Computed values

r²SCAN predicts that the (110) facet of ScMg3 (#221) has a surface energy of 1.08 J/m².
r²SCAN predicts that the (011) facet of YScGa4 (#44) has a surface energy of 1.10 J/m².
r²SCAN predicts that the (210) facet of Rh4Hf3Te4 (#215) (remark: may be polar) has a surface energy of 1.28 J/m².
r2SCAN+rVV10 gives the (01-1) facet of Li16Zn8Al16Se39 (#1) (remark: may be polar) a surface energy of 0.72 J/m².